compound; space group; functional; lightness (L*); a* (CIELAB colour); CIE 1976 b* coordinate; C* (CIELAB color)
Ta₃Rh; Pm3̄n; r²SCAN; 84; 0.00; -3; 3
YMgPt₂P₂; P6₃/mmc; r²SCAN; 73; 6; 18; 19
LaMg₂AuIn; I4mm; r²SCAN; 82; 0.00; 6; 6
Sr₃Mg₇Ag₂; R3̄m; r²SCAN; 87; 4; 5; 7
Sc3Ir2Au; P4/mmm; r²SCAN; 74; 6; 17; 18
MgZr₂In₅; Pbam; r²SCAN; 80; -4; 1; 4
La₂Pt₄In₅; Fmmm; r²SCAN; 75; 5; 4; 6
Pt₂Sb; Cmc2₁; r²SCAN; 85; -1; 2; 2
RuAgAs; P4/nmm; r²SCAN; 80; -5; 12; 13
MgPt₉Sn₂; P4/mmm; r²SCAN; 84; -3; 2; 4
Y₆Cu₂Ag; Immm; r²SCAN; 79; 0.00; 2; 2
PdSn4As2; C2/m; r²SCAN+rVV10; 78; 1; 1; 1
Rb₃Sb₂OCl₁₀; I4/mmm; r²SCAN+rVV10; 35; -4; -3; 5
Co₃PtN; Pm3̄m; r²SCAN; 81; -6; 6; 8
Hf₂TaGe₆; C222; r²SCAN; 81; 1; -1; 2
CaZnGa₆; P4/mmm; r²SCAN; 85; -1; 2; 2
NbWMo₂; Fm3̄m; r²SCAN; 79; 3; -3; 4
MgNiSi2; Cmcm; r²SCAN; 82; 0.00; 3; 3
LiCu₆Al₆; Immm; r²SCAN; 82; 6; -2; 6
W3O8; Cmmm; r²SCAN+U; 38; 8; -15; 17
LaMgGa; Pnma; r²SCAN; 80; -2; -1; 2
NbCuAuZn; P4mm; r²SCAN; 77; 0.00; 4; 4
CaPtInSn; C2/m; r²SCAN; 77; 1; -3; 4
IrGeAs; P2₁/c; r²SCAN; 72; 0.00; -2; 2
Ba6Sn2Ge; P-62m; r²SCAN; 72; 1; -1; 1
YCr₂C₂; Fddd; r²SCAN; 74; -2; 10; 10
V6Zn2C; P-62m; r²SCAN; 80; 3; 0.00; 3
Ca2LaZn4Si4; Immm; r²SCAN; 73; 2; -8; 8
HfCuAl; P6̄m2; r²SCAN; 74; 2; 6; 6
Ti₂NbSi; Cmcm; r²SCAN; 79; 1; 3; 3
ordered Ta₀.₆Nb₀.₄; I4/mmm; r²SCAN; 72; 5; -4; 7
Ti₂Rh₉Zn; P4/mmm; r²SCAN; 85; 3; 1; 3